We ran DFT (LDA) on TiSi4C5 [R3m] and found that its atomic volume is 10.7 Å³ per atom.
When Ta4SnSe10 [R3m] (biaxial ε∥ = +2.4%, (0001) plane) is calculated with PBE+D3(BJ), the computed band gap is 0.00 eV.